DFT results

| Crystal | Symmetry | Method | Remark | Enthalpy of formation [eV atom⁻¹] |
|---|---|---|---|---|
| SrFe2B2O7 | No. 155 | PBE+U | - | -2.50 |
| ZrMoPd6 | No. 25 | SevenNet-l3i5 (machine-learned potential) | - | -0.40 |
| ScInAlN3 | Imm2 | r2SCAN | doubtful: it includes the strain energy of another functional's geometry | -1.07 |
| HfTi3Si4 | Pmmm | PBE | doubtful: it includes the strain energy of another functional's geometry | -0.48 |
| YIn2GaN4 | I4/mmm | r2SCAN | - | -0.44 |
| AlGa3P4 | No. 215 | PET-OMAD-S (machine-learned potential) | - | -0.44 |
| Ca2BiTaO6 | No. 14 | r2SCAN | - | -2.69 |
| PbZn2PSb | No. 99 | PET-OMAD-S (machine-learned potential) | - | 0.08 |
| CuAgGa2Se4 | No. 82 | PBEsol | - | -0.43 |
| VMoC | P3m1 | rev-vdW-DF2 | - | -0.36 |
| ThSb2 | P4/nmm | LDA | doubtful: it includes the strain energy of another functional's geometry | -0.79 |
| Zn4Se3Te | No. 8 | PBE | doubtful: it includes the strain energy of another functional's geometry | -0.60 |